First-principles data

wurtzite GaN (space group P63mc), Mg(Ga), charge -1, C3v symmetry, local vibrational mode: the 2nd highest of 2, in a phonon gap by r²SCAN => vibration angle of the defect's Mg atom with respect to the c-axis 2 °